Computed values

compound  system  method  remark  result
gaseous ZnH(NMe2)  name: (dimethylamido)hydridozinc  ωB97M-V//ωB97X-D3(BJ)  -  energy change of the cation on relaxation from the neutral geometry -0.16 eV
gaseous AuMe(N2)  name: (dinitrogen)(methyl)gold  ωB97M-V//ωB97X-D3(BJ)  -  energy change of the cation on relaxation from the neutral geometry -0.13 eV
gaseous MnI3  name: manganese triiodide  ωB97M-V//ωB97X-D3(BJ)  spin-contaminated; lacks the spin-orbit correction  ΔE for cation relaxation from the neutral equilibrium structure to a rearranged structure -0.66 eV
gaseous CoBr(CO)3  name: bromotricarbonylcobalt  ωB97M-V//ωB97X-D3(BJ)  a ground state's spin is unsure  energy change of the cation on relaxation from the neutral geometry -0.48 eV; change in anion energy upon geometry optimization from the neutral structure -0.56 eV
gaseous SeBr  name: selenium monobromide  ωB97M-V//ωB97X-D3(BJ)  -  energy change of the cation on relaxation from the neutral geometry -0.09 eV; change in anion energy upon geometry optimization from the neutral structure -0.11 eV
gaseous Al(O2CH)2  name: bis(formato)aluminium  ωB97M-V//ωB97X-D3(BJ)  -  energy change of the cation on relaxation from the neutral geometry -1.57 eV; E_anion(relaxed) − E_anion(vertical attachment) for an anion that rearranges -1.04 eV
gaseous MoCl4(NEtMe)  name: tetrachloro(ethylmethylamido)molybdenum  ωB97M-V//ωB97X-D3(BJ)  the ion is at best metastable  energy change of the cation on relaxation from the neutral geometry -0.10 eV
gaseous ReH4  name: rhenium tetrahydride  ωB97M-V//ωB97X-D3(BJ)  -  energy change of the cation on relaxation from the neutral geometry -0.02 eV; change in anion energy upon geometry optimization from the neutral structure -0.23 eV
gaseous BrF2  name: bromine difluoride  ωB97M-V//ωB97X-D3(BJ)  -  energy change of the cation on relaxation from the neutral geometry -1.64 eV; change in anion energy upon geometry optimization from the neutral structure -0.88 eV
gaseous SiH2(CO)  name: carbonyldihydridosilicon  ωB97M-V//ωB97X-D3(BJ)  -  energy change of the cation on relaxation from the neutral geometry -0.52 eV
gaseous AlMe2(OH)  name: hydroxodimethylaluminium  ωB97M-V//ωB97X-D3(BJ)  -  energy change of the cation on relaxation from the neutral geometry -0.71 eV
gaseous CF3CHF  name: 1,2,2,2-tetrafluoroethyl radical  ωB97M-V//ωB97X-D3(BJ)  -  energy change of the cation on relaxation from the neutral geometry -0.74 eV; change in anion energy upon geometry optimization from the neutral structure -0.81 eV